SOGGA run on BiP2RbZn4 (R-3m, No. 166) finished: density of states within about 0.2 eV of the Fermi level = 0.180 states/eV per atom
hybrid DFT (HSE06) run on Ba2Li2S5Zr (C2/m, No. 12), +1% biaxial strain in the (001) plane finished: theoretical smallest direct gap = 2.212 eV